Calculated properties

Q: What does r2SCAN+rVV10 with independent particles and HSE06's gap, where absorption reaches 1 per μm give for tetragonal Lu3H2O3F (space group P42mc) (gap: HSE06, wavelength: 589, thickness: 500) (remark: by direct transitions alone, 0.60 eV above the indirect gap)?
A: The photon energy at which the absorption coefficient reaches 1 μm⁻¹ is 5.64 eV.

Q: What does HSE give for LiSrScAs2 (space group I-4m2)?
A: The theoretical electronic band gap is 0.87 eV.

Q: What does r²SCAN give for orthorhombic NiTh2N3 (space group Immm)?
A: The E_f is -1.44 eV atom⁻¹.

Q: What does r²SCAN give for tetragonal LiCo3Rh4 (space group P4/mmm)?
A: The E_f is -0.04 eV atom⁻¹.